DFT results

At the r2SCAN+rVV10 shifted to the HSE06 gap level, NpSCl (No. 59) shows a static index of refraction (electronic only) of 2.25, an electronic part of the relative permittivity (εel) of 5.06, an index of refraction at 589 nm of 2.35, a Δn(λ → ∞) of 0.085, a Δn at 589 nm of 0.117 and a V-number of 14.
At the r2SCAN shifted to the HSE06 gap level, RbUO3Cl (P21/m) shows a static index of refraction (electronic only) of 1.81, an electronic part of the relative permittivity (εel) of 3.29, an index of refraction at 589 nm of 1.86, a Δn(λ → ∞) of 0.090, a Δn at 589 nm of 0.108 and a V-number of 23.